Computed values

With r2SCAN, we obtain for N on Se's site next to a vacancy of Se in zinc-blende ZnSe (F-43m) (charge +1) (remark: such values missed their lab check, which had only other elements) an initial-state chemical shift of the zinc 2p binding energy for one atom 1.6 Å from the centre of the defect, referenced to the perfect lattice of 0.34 eV, an initial-state contribution to the Zn 2p XPS binding-energy shift from the pristine crystal, averaged over 2 atoms 2.8 Å from the defect centre of -0.15 eV, an initial-state chemical shift of the selenium 3d binding energy for one atom 3.3 Å from the centre of the defect, referenced to the perfect lattice of 0.35 eV, an initial-state contribution to the Zn 2p XPS binding-energy shift from the pristine crystal, averaged over 2 atoms 3.7 Å from the defect centre of 0.83 eV, an initial-state chemical shift of the zinc 2p binding energy for one atom 3.9 Å from the centre of the defect, referenced to the perfect lattice of -0.19 eV and an initial-state contribution to the Se 3d XPS binding-energy shift from the pristine crystal, averaged over 2 atoms 4.4 Å from the defect centre of 0.15 eV.